DFT results

regular gallium–oxygen bond near the interface of amorphous SiO$_{2}$ on β-Ga$_{2}$O$_{3}$(-201), 0.0 Å into the β-Ga2O3 from interface 1, total charge 0, reaction: Ga-O + NH3 → Ga-NH2 + H-O by HSE06 (remark: one path at one site in one model; an end point may not be fully relaxed; the path dips below its start; not checked against measurements) → E$_{IS}$ − E(site⁰) − E(NH$_{3}$, gas) 0.44 eV
regular arsenic-arsenic bond near the interface of Al$_{2}$O$_{3}$ with the arsenic-terminated (001) face of In$_{0.5}$Ga$_{0.5}$As, 1.2 Å into the In0.5Ga0.5As from interface 1, the upper As-terminated (001) face of In0.5Ga0.5As against Al2O3, total charge 0, reaction: among the atoms of As-As + NH3, a step that breaks As-Al, O-Al and N-H and forms As-H by HSE06 (remark: one path at one site in one model; the reactants have a lower arrangement; not checked against measurements) → E$_{IS}$ − E(site⁰) − E(NH$_{3}$, gas) -0.03 eV
regular Si-N bond near the nitridated SiO$_{2}$/4H-SiC interface on either polar face of 4H-SiC, 0.3 Å into the amorphous SiO2 from interface 1, the Si face, (0001), of 4H-SiC against nitrided SiO2, total charge 0, reaction: Si-N + NH3 → Si-NH2 + H-N by HISS (remark: one path at one site in one model; not checked against measurements) → E$_{IS}$ − E(site⁰) − E(NH$_{3}$, gas) 0.05 eV, FS energy referenced to the separated reactants, neutral site and gas-phase NH$_{3}$ 2.50 eV